With r2SCAN+rVV10, we obtain for a (10-10)-cut slab of B4 (wurtzite, P63mc) GaN with 7 cationic layers and vacuum on both sides (before adsorption) (remark: not checked against measurements) a mean bond length of N bound to 3 cations (at the surface) of 1.86 Å, a mean Bader charge of N bound to 3 cations (at the surface) of -1.54 e, a mean bond length of N bound to 4 cations (at the surface) of 1.94 Å and a mean Bader charge of N bound to 4 cations (at the surface) of -1.59 e. Calculations on a (0001)-cut slab of B4 (wurtzite, P63mc) AlN with 3 cationic layers and vacuum on both sides ((2×2) cell, F⁻(ads) on the + face, H⁺(ads) on the − face, 3 of each per 33 Å²) with r2SCAN+rVV10 (remark: not checked against measurements) yield a mean bond length of N bound to 3 cations (at the polarization's negative face) of 1.81 Å, a mean Bader charge of N bound to 3 cations (at the polarization's negative face) of -2.37 e, a mean bond length of NH bound to 3 cations (at the polarization's negative face) of 1.90 Å and a mean Bader charge of NH bound to 3 cations (at the polarization's negative face) of -1.63 e.